At the PBE0-D3(BJ)//ωB97X-D3(BJ) level, dissociative electron attachment to gas-phase TaCl$_2$I yielding I⁻ and TaCl$_2$ (remark: not checked against measurements; a ground state's spin is unsure) shows a thermochemical threshold energy at 0 K of 0.37 eV. At the CCSD(T)//ωB97X-D3(BJ) level, the gas-phase dissociative ionization e⁻ + GaMeEt → GaMe + C2H5⁺ + 2 e⁻ (remark: not checked against measurements) shows a thermochemical threshold energy at 0 K of 9.27 eV. At the B2GP-PLYP-D3(BJ)//ωB97X-D3(BJ) level, the gas-phase dissociative ionization e⁻ + RhCp(PH3) → Rh(PH3) + Cp⁺ + 2 e⁻ (remark: not checked against measurements; a ground state's spin is unsure) shows a thermochemical threshold energy at 0 K of 11.10 eV. At the PBE0-D3(BJ)//ωB97X-D3(BJ) level, the gas-phase dissociative ionization e⁻ + InMe2(NSi2H6) → InMe2⁺ + NSi2H6 + 2 e⁻ (remark: not checked against measurements) shows a thermochemical threshold energy at 0 K of 9.36 eV. At the ωB97M-V//ωB97X-D3(BJ) level, the gas-phase EI fragmentation pathway AsH(SiH$_3$) + e⁻ → As(SiH$_3$) + H⁺ + 2e⁻ (remark: not checked against measurements) shows a thermochemical threshold energy at 0 K of 16.37 eV. At the ωB97M-V//ωB97X-D3(BJ) level, SeS⁻ formation by electron attachment to gas-phase SeS$_2$ with loss of a neutral sulfur atom (remark: not checked against measurements; spin-contaminated) shows a thermochemical threshold energy at 0 K of 0.44 eV. At the r2SCAN-D4//ωB97X-D3(BJ) level, the gas-phase dissociative electron attachment e⁻ + BCl(OH2) → B(OH2) + Cl⁻ (remark: not checked against measurements) shows a thermochemical threshold energy at 0 K of 1.43 eV. According to B2GP-PLYP-D3(BJ)//ωB97X-D3(BJ), the SiH$_3$⁻ + Sn(SiH$_3$)$_2$ fragmentation channel in DEA to gaseous Sn(SiH$_3$)$_3$ (remark: not checked against measurements) has a thermochemical threshold energy at 0 K of 0.74 eV. At the PBE0-D3(BJ)//ωB97X-D3(BJ) level, the gas-phase dissociative ionization e⁻ + GeH2Et2 → GeH2Et + C2H5⁺ + 2 e⁻ (remark: not checked against measurements) shows a thermochemical threshold energy at 0 K of 11.24 eV. According to B2GP-PLYP-D3(BJ)//ωB97X-D3(BJ), the polar dissociation of an isolated B(SiH$_3$)Cl$_2$ molecule to BCl$_2$⁺ and SiH$_3$⁻ by electron impact (remark: not checked against measurements) has a thermochemical threshold energy at 0 K of 9.68 eV. According to ωB97M-V//ωB97X-D3(BJ), the gas-phase dissociative ionization e⁻ + Ru(acac)(cod) → Ru(acac)⁺ + cod + 2 e⁻ (acac: acetylacetonato, cod: 1,5-cyclooctadiene) (remark: not checked against measurements) has a thermochemical threshold energy at 0 K of 10.22 eV. At the r2SCAN-D4//ωB97X-D3(BJ) level, the gas-phase dissociative ionization e⁻ + GaMe2(SMe) → GaMe(SMe) + CH3⁺ + 2 e⁻ (remark: not checked against measurements) shows a thermochemical threshold energy at 0 K of 13.07 eV. According to r2SCAN-D4//ωB97X-D3(BJ), the reaction Ir(OH)(g) + e⁻ → Ir⁺(g) + OH(g) + 2e⁻ (remark: not checked against measurements; a ground state's spin is unsure) has a thermochemical threshold energy at 0 K of 12.34 eV. At the ωB97M-V//ωB97X-D3(BJ) level, the gas-phase EI fragmentation pathway YI$_3$ + e⁻ → YI$_2$ + I⁺ + 2e⁻ (remark: not checked against measurements; includes a large, rough spin-orbit shift) shows a thermochemical threshold energy at 0 K of 14.15 eV. At the B2GP-PLYP-D3(BJ)//ωB97X-D3(BJ) level, the gas-phase dissociative ionization e⁻ + FeCp(OH) → Fe(OH) + Cp⁺ + 2 e⁻ (remark: not checked against measurements; a ground state's spin is unsure) shows a thermochemical threshold energy at 0 K of 11.79 eV. At the ωB97M-V//ωB97X-D3(BJ) level, dissociative electron attachment to gas-phase MoH(CO)₂ yielding H⁻ and Mo(CO)₂ (remark: not checked against measurements; a ground state's spin is unsure) shows a thermochemical threshold energy at 0 K of 2.08 eV. At the CCSD(T)//ωB97X-D3(BJ) level, dissociative electron attachment to gas-phase C$_2$F$_5$ yielding F⁻ and C$_2$F$_4$ (parent molecule: pentafluoroethyl radical) (remark: not checked against measurements) shows a thermochemical threshold energy at 0 K of -0.24 eV. At the ωB97M-V//ωB97X-D3(BJ) level, Ni(CO)⁻ formation from gaseous Ni(C$_2$H$_4$)(CO) by electron-induced dipolar dissociation with loss of C$_2$H$_4$⁺ (remark: not checked against measurements) shows a thermochemical threshold energy at 0 K of 11.43 eV. According to ωB97M-V//ωB97X-D3(BJ), the gas-phase dissociative ionization e⁻ + RhCp(CO)(SMe2) → RhCp(SMe2) + CO⁺ + 2 e⁻ (remark: not checked against measurements; a ground state's spin is unsure) has a thermochemical threshold energy at 0 K of 16.35 eV. At the r2SCAN-D4//ωB97X-D3(BJ) level, the gas-phase dissociative electron attachment e⁻ + SnMe3(SiMe3) → SnMe2(SiMe3) + CH3⁻ (remark: not checked against measurements) shows a thermochemical threshold energy at 0 K of 2.72 eV. At the CCSD(T)//ωB97X-D3(BJ) level, the gas-phase dissociative ionization e⁻ + Ca(O2CH)2 → Ca(O2CH) + O2CH⁺ (rearranged) + 2 e⁻ (remark: not checked against measurements) shows a thermochemical threshold energy at 0 K of 13.39 eV. At the CCSD(T)//ωB97X-D3(BJ) level, the Ge(OH)⁺ + OH + 2e⁻ channel in electron ionization of gas-phase Ge(OH)$_2$ (remark: not checked against measurements) shows a thermochemical threshold energy at 0 K of 11.44 eV. At the r2SCAN-D4//ωB97X-D3(BJ) level, the gas-phase dissociative electron attachment e⁻ + InMe2(OtBu) → InMe(OtBu) + CH3⁻ (remark: not checked against measurements) shows a thermochemical threshold energy at 0 K of 2.43 eV. According to CCSD(T)//ωB97X-D3(BJ), the gas-phase dissociative electron attachment e⁻ + Si(SiMe3)F2 → Si(SiMe3)F + F⁻ (remark: not checked against measurements) has a thermochemical threshold energy at 0 K of 2.20 eV.